Simulation summary

Compound & Space group & Theory & Bulk modulus B_0 [GPa] \\
\hline
intermetallic BaCdSn3 & I4mm & r²SCAN & 43 \\
intermetallic HfOs & Pm-3m & r²SCAN & 237 \\